First-principles data

crystal; symmetry; case; functional; result; experiment
IrSbAs; No. 14; -; r2SCAN; "density 10.76 g/cm³; energy above competing phases 108 meV/atom; cohesive energy 4.60 eV/atom"; density = 11.04 g/cm³ (arsenopyrite, 298 K)
BeHI; Pna21; -; r2SCAN+rVV10; "density 3.89 g/cm³; energy above competing phases 47 meV/atom; cohesive energy 2.90 eV/atom"; -
TeCl₂; No. 11; -; r2SCAN+D4; "density 3.73 g/cm³; energy above competing phases 100 meV/atom"; -
CdHSI; No. 31; -; optB86b-vdW; "density 4.79 g/cm³; energy above competing phases 11 meV/atom"; -
InSn₄; No. 65; -; r2SCAN; "density 7.17 g/cm³; energy above competing phases 103 meV/atom; cohesive energy 2.99 eV/atom; states at Fermi level 0.46 per eV per atom"; -
Ti₄NbC₄N; No. 166; -; r2SCAN; "density 5.62 g/cm³; cohesive energy 7.17 eV/atom; states at Fermi level 0.273 per eV per atom"; -
AgScS₂; No. 186; -; r2SCAN+rVV10; "density 4.72 g/cm³; energy above competing phases 13 meV/atom; cohesive energy 4.81 eV/atom"; -
TlReO₄; No. 36; -; r2SCAN; "density 6.76 g/cm³; energy above competing phases 19 meV/atom; cohesive energy 5.14 eV/atom"; TlReO4 (phase not stated): density = 6.89 g/cm³
ScMgZr₂; No. 99; -; r2SCAN; "density 4.48 g/cm³; cohesive energy 4.27 eV/atom; states at Fermi level 1.106 per eV per atom"; -
Zr3InN; Pm-3m; -; PBEsol; "density 7.49 g/cm³; states at Fermi level 0.79 per eV per atom"; -
HoScB4; P6/mmm; -; r2SCAN; "density 6.41 g/cm³; energy above competing phases 11 meV/atom; states at Fermi level 0.29 per eV per atom"; -
LaCuBi₂; No. 129; -; r2SCAN+rVV10; "density 9.77 g/cm³; energy above competing phases 5 meV/atom; cohesive energy 4.02 eV/atom; states at Fermi level 0.31 per eV per atom"; -
La4PdTl12; Im-3m; -; r2SCAN; "density 10.97 g/cm³; energy above competing phases 21 meV/atom; cohesive energy 3.05 eV/atom; states at Fermi level 0.38 per eV per atom"; -
TiCoSi; P-62m; -; r2SCAN; "density 5.81 g/cm³; energy above competing phases 22 meV/atom; cohesive energy 5.43 eV/atom; states at Fermi level 0.39 per eV per atom"; -
LiMgAlH₆; No. 150; -; r2SCAN; "density 1.35 g/cm³; energy above competing phases -12 meV/atom; cohesive energy 2.57 eV/atom"; -
Na₃AlF₆; No. 148; no spin; r2SCAN+rVV10; "density 2.84 g/cm³; cohesive energy 4.67 eV/atom"; Na3AlF6 (α, cryolite, P21/c): density = 2.97 g/cm³